First-principles data

DFT-r2SCAN predicts that the (110) SnCaGeO5 surface (P-1) has a surface energy σ of 0.86 J/m². G0W0@r2SCAN (with r2SCAN's spin-orbit coupling added) predicts that NbBO4 (I-4) has a theoretical smallest direct gap from G0W0 with spin-orbit coupling of 7.45 eV and a theoretical G0W0+SOC direct–fundamental gap difference of 0.05 eV. DFT-r2SCAN gives Ba3ZnAl4 (Pmmn) a minimum site-exchange energy of two unlike atoms of 0.35 eV. DFT-HSE06 predicts that cubic perovskite BaSiO3 (Pm-3m) has a theoretical direct gap E_g^dir of 3.26 eV. r2SCAN+rVV10 gives the (011) surface of Ti6Ge5 (Ibam) a surface energy σ of 1.94 J/m². r2SCAN+rVV10 predicts that Zr3Si2 (P4/mbm) has a ΔE_f of -0.95 eV per atom. In the lab, it shows a formation enthalpy of -92 kcal/mol (tetragonal). r2SCAN for the defects, against the other code's G0W0 band edges predicts that GaInBa2O5 (Imma) has a p-type doping limit above the G0W0 VBM of 0.75 eV and an n-type pinning energy below the G0W0 conduction band minimum of 0.03 eV. DFT-r2SCAN gives the (021) surface of ScAlO3 perovskite (Pnma) a surface energy σ of 1.83 J/m².